Simulation summary

Formula & Case & Functional & Remark & Result \\
\hline
substitutional H at a top-layer Si site of the Si-terminated tetragonal MoSi$_{2}$(112) surface & H against the vacancy wall, formation of the vacancy counted & rev-vdW-DF2 & - & h_H above the clean-surface top atomic plane 0.26 angstrom; off-center displacement of H 2.00 angstrom; d$_{min}$(H–Si) 1.64 angstrom; d$_{min}$(H–Mo) 1.92 angstrom; net Bader charge of H -0.53 e; maximum relaxation distance of any host atom 0.65 angstrom \\
the reaction Al(N(CH3)2)3F* → Al(N(CH3)2)3* + F* on Al-terminated D023-ZrAl3(110) & - & rev-vdW-DF2 & this method puts whole depositions too far uphill & ΔE$_{r}$ (each adsorbed species calculated separately) -0.21 eV \\